rutile germanium oxide (P4$_2$/mnm), point defect Fe$_{i}$ by HSE06 hybrid DFT (remark: a lower state may be missing; less sure for a partly filled d or f shell; a charge may not be stable; the host's gap may be too narrow; this method missed its lab check) => transition level above valence band (+4/+3) 0.02 eV, transition level below conduction band (+4/+3) 3.76 eV
Pt adatom on a freestanding 1T-phase SnSe$_2$ monolayer by r2SCAN+rVV10 + SOC (remark: the adatom has sunk in, nearly as a split interstitial; such values missed their lab check) => transition level above valence band (+2/+1) -0.23 eV, transition level below conduction band (+2/+1) 1.31 eV, transition level relative to the vacuum level (+2/+1) -6.53 eV, transition level above valence band (+1/0) 0.32 eV, transition level below conduction band (+1/0) 0.76 eV, transition level relative to the vacuum level (+1/0) -5.97 eV
wurtzite gallium(III) nitride, As$_{N}$-N$_{i}$ pair, total magnetization (μB): 0 for q = +3, 1 for q = +2 by HSE06 hybrid DFT (remark: it has rearranged away from the named sites; one charge is never the lowest (negative U)) => transition level above valence band (+3/+2) 1.58 eV, transition level below conduction band (+3/+2) 1.63 eV
ordered In$_{0.5}$Al$_{0.5}$P (P$\bar{4}$m2), point defect Pd$_{i}$ by r2SCAN with HSE06 band edges (remark: a lower state may be missing; less sure for a partly filled d or f shell) => transition level above valence band (+1/0) 0.22 eV, transition level below conduction band (+1/0) 2.05 eV
zirconium orthosilicate (I4$_1$/amd), point defect V$_{Zr}$, N↑ − N↓ equivalent to 0 μB at q = 0 and 1 μB at q = -1, higher-lying local minimum at q = -1 by HSE06 hybrid DFT (remark: one charge is never the lowest (negative U)) => transition level above valence band (0/-1) 2.16 eV, transition level below conduction band (0/-1) 4.30 eV
cubic boron nitride, point defect B$_{i}$, total magnetization (μB): 1 for q = +2, 0 for q = +1 by HSE06 hybrid DFT (remark: one charge is never the lowest (negative U)) => transition level above valence band (+2/+1) 1.19 eV, transition level below conduction band (+2/+1) 4.60 eV
an adatom of Al on free-standing monolayer SnSe (puckered) by r2SCAN+rVV10 (remark: such values missed their lab check) => transition level above valence band (+2/+1) -0.26 eV, transition level below conduction band (+2/+1) 1.64 eV, transition level relative to the vacuum level (+2/+1) -4.91 eV, transition level above valence band (+1/-1) 1.10 eV, transition level below conduction band (+1/-1) 0.29 eV, transition level relative to the vacuum level (+1/-1) -3.55 eV
ordered GeSe$_{0.25}$S$_{0.75}$ (P$\bar{1}$), point defect Pd$_{i}$, ordered phase of the alloy by DD-RSH-CAM (remark: a lower state may be missing; less sure for a partly filled d or f shell; a charge may not be stable; this method missed its lab check) => transition level above valence band (+2/+1) 0.28 eV, transition level below conduction band (+2/+1) 1.30 eV, transition level above valence band (+1/0) 0.39 eV, transition level below conduction band (+1/0) 1.18 eV
hafnium orthosilicate (I4$_1$/amd), point defect As$_{i}$ by G0W0@r2SCAN + r2SCAN relaxation energies (remark: a lower state may be missing; a charge may not be stable; an unsure finite-size correction; the carriers may be the host's own; the host's gap may be too narrow; the carriers probably lie mostly on the host's atoms; not converged with the cell's size; not checked against measurements) => transition level above valence band (-3/-5) 7.77 eV
antiferrodistortive strontium titanium oxide, point defect Cd$_{Ti}$, total magnetization (μB): 0 for q = 0, 1 for q = -1 by HISS (remark: one charge is never the lowest (negative U); depends on the cell's size; may include a distortion of the host itself; this method missed its lab check) => transition level above valence band (0/-1) 1.81 eV, transition level below conduction band (0/-1) 2.25 eV
monoclinic hafnium dioxide (P2$_1$/c), Sn$_{Hf}$-H$_{i}$ pair, N↑ − N↓ equivalent to 1 μB at q = 0 and 0 μB at q = -1, higher-lying local minimum at q = -1 by HISS (remark: one charge is never the lowest (negative U); this method missed its lab check) => transition level above valence band (0/-1) 4.74 eV, transition level below conduction band (0/-1) 1.83 eV
an extra Ti atom in amorphous Al2O3, mean over cells' lowest sites by r2SCAN+rVV10 on r2SCAN geometries (remark: not checked against measurements; a learned potential made the glass; charge or spin leaves the guest in some cells) => transition level above valence band (+2/+1) 3.37 eV, transition level above valence band (+1/0) 3.93 eV
an adatom of Sn on free-standing monolayer InSe by dielectric-dependent range-separated hybrid r2SCAN (remark: such values missed their lab check) => transition level above valence band (0/-1) 2.87 eV, transition level below conduction band (0/-1) 0.31 eV, transition level relative to the vacuum level (0/-1) -4.08 eV
P_O defect in a free-standing BiOCl monolayer by HSE06 hybrid DFT (remark: one charge is never the lowest in HSE06 (negative U); such values missed their lab check) => transition level above valence band (+1/0) 3.31 eV, transition level below conduction band (+1/0) 0.46 eV, transition level relative to the vacuum level (+1/0) -4.87 eV, transition level above valence band (0/-1) 1.55 eV, transition level below conduction band (0/-1) 2.22 eV, transition level relative to the vacuum level (0/-1) -6.63 eV
diamond cubic Si (Fd-3m), Al on Si's site next to B on Si's site, net spin 0 μB at charge 0 and 1 μB at charge -1 by HISS (remark: this method missed its lab check) => transition level above valence band (0/-1) 0.23 eV, transition level below conduction band (0/-1) 1.19 eV
ordered Hf$_{0.5}$Zr$_{0.5}$O$_2$ (Pc), point defect Ag$_{Hf}$, total magnetization (μB): 1 for q = 0, 0 for q = -1 by r2SCAN meta-GGA (remark: this method missed its lab check) => transition level above valence band (0/-1) 0.61 eV, transition level below conduction band (0/-1) 3.86 eV
theta-Al2O3 (C2/m), Hf on Al's site next to N on O's site, in its lowest form at each charge by r2SCAN meta-GGA (remark: not checked against measurements) => transition level above valence band (0/-1) 5.26 eV, pressure coefficient of the transition level's height above the valence band (0/-1) 9 meV/GPa, pressure coefficient of the transition level's depth below the conduction band (0/-1) 36 meV/GPa
m-zirconium oxide, point defect Ba$_{Zr}$, total magnetization (μB): 2 for q = +2, 1 for q = +1 by HISS (remark: the same atoms are lower as another defect; the host itself traps this carrier about as well; this method missed its lab check) => transition level above valence band (+2/+1) 1.05 eV, transition level below conduction band (+2/+1) 5.08 eV
ferroelectric LN (R3c), point defect Ba$_{Li}$ by DD-RSH-CAM (remark: this method missed its lab check) => transition level above valence band (+1/0) 5.21 eV, transition level below conduction band (+1/0) 0.99 eV
wurtzite BeO (P63mc), interstitial Pd by G0W0@r2SCAN + r2SCAN relaxation energies (remark: a lower state may be missing; less sure for a partly filled d or f shell; the host's gap may be too narrow; not converged with the cell's size; not checked against measurements) => transition level above valence band (+1/0) 4.92 eV, transition level above valence band (0/-2) 8.33 eV
orthorhombic perovskite lead zirconium oxide (Pbam), point defect Al$_{Pb}$, Wyckoff position 4h, coordinated by 8 O at 2.73 Å on average by r2SCAN with HSE06 band edges (remark: the host's gap is unsure; the carriers probably lie mostly on the host's atoms; this method missed its lab check) => transition level above valence band (+1/-1) 3.33 eV, transition level below conduction band (+1/-1) 0.52 eV
cassiterite (stannic oxide), point defect Al$_{Sn}$, total magnetization (μB): 1 for q = 0, 0 for q = -1 by HSE06 hybrid DFT => transition level above valence band (0/-1) 0.76 eV, transition level below conduction band (0/-1) 2.10 eV
ordered Mg$_{0.125}$Zn$_{0.875}$Se (F$\bar{4}$3m), point defect Nb$_{Mg}$, ordered phase of the alloy by r2SCAN with HSE06 band edges (remark: less sure for a partly filled d or f shell; the host's gap may be too narrow) => transition level above valence band (+2/+1) 0.65 eV, transition level below conduction band (+2/+1) 1.85 eV, transition level above valence band (+1/0) 2.41 eV, transition level below conduction band (+1/0) 0.08 eV
2H-molybdenum ditelluride, point defect Ag$_{i}$ by HSE06 hybrid DFT (remark: a lower state may be missing; a less sure level; may be too deep; less sure for a partly filled d or f shell; this method missed its lab check) => transition level above valence band (+1/0) 1.06 eV, transition level below conduction band (+1/0) 0.15 eV